Mo3WSe3Te5 in #156 / DFT (PBE) (remark: doubtful: it includes the strain energy of another functional's geometry) / formation enthalpy: -0.35 eV atom⁻¹
Pb3Si in #160 / r2SCAN meta-GGA / formation enthalpy: 0.36 eV atom⁻¹
Mo2SeTe3 in #11 / r²SCAN+D3(BJ) / formation enthalpy: -0.39 eV atom⁻¹
NiCoFe4 in #6 / PW91 (remark: doubtful: it includes the strain energy of another functional's geometry) / formation enthalpy: 0.03 eV atom⁻¹
Ga3InP3As in #156 / PET-OMat-S (machine-learned potential) / formation enthalpy: -0.32 eV atom⁻¹
ZnCd2SSe2 in #8 / MACE-MPA-0 (machine-learned potential) / formation enthalpy: -0.67 eV atom⁻¹
Pt3IrSi4 in #6 / PET-OMat-S (machine-learned potential) / formation enthalpy: -0.71 eV atom⁻¹
Li2MnF5 in C2/c / PBE+U / formation enthalpy: -3.02 eV atom⁻¹
YTaB4 in Pmmm / PET-OMAD-S (machine-learned potential) / formation enthalpy: -0.74 eV atom⁻¹
ZnMgO2 in #12 / SevenNet-l3i5 (machine-learned potential) / formation enthalpy: -2.00 eV atom⁻¹
Ba2OBr2 in Cmmm / RPBE / formation enthalpy: -2.43 eV atom⁻¹
Al16Fe7Ti6 in #71 / DFT (PBE) / formation enthalpy: -0.37 eV atom⁻¹
GeSb2S2Te2 in I-4m2 / DFT (PBE) (remark: doubtful: it includes the strain energy of another functional's geometry) / formation enthalpy: 0.01 eV atom⁻¹
BiSb3S6, sheet / MACE-MPA-0 (machine-learned potential) (remark: doubtful: it relaxed to a cell whose proportions differ from the given one's by over 8%) / formation enthalpy: -0.27 eV atom⁻¹
Ni2Co3Fe5 in #123 / DFT-LDA / formation enthalpy: 0.08 eV atom⁻¹
NiTbO3 in #62 / PBE+U / formation enthalpy: -2.51 eV atom⁻¹
PtHfSe3Te in #156 / PBE+D3(BJ) / formation enthalpy: -0.82 eV atom⁻¹
NiCoRuSi6 in #44 / DFT (PBE) (remark: doubtful: it includes the strain energy of another functional's geometry) / formation enthalpy: -0.32 eV atom⁻¹
hexagonal La2O3 in #164 / MACE-MPA-0+D3(BJ) (machine-learned potential) / formation enthalpy: -3.68 eV atom⁻¹; vs experiment: formation enthalpy = -1793.7 kJ/mol (A-type hexagonal)
CrP in #187 / DFT (PBEsol) / formation enthalpy: -0.60 eV atom⁻¹; vs experiment: CrP (Pnma): formation enthalpy = -106.7 kJ/mol (298 K)
VReS3Te in #31 / PBE+D3(BJ) / formation enthalpy: -0.72 eV atom⁻¹
In2NP in #187 / DFT (PBEsol) (remark: doubtful: it includes the strain energy of another functional's geometry) / formation enthalpy: 0.71 eV atom⁻¹
TaP in #187 / DFT (PBEsol) / formation enthalpy: -1.02 eV atom⁻¹
B4N3P in #8 / DFT (PBE) / formation enthalpy: -0.58 eV atom⁻¹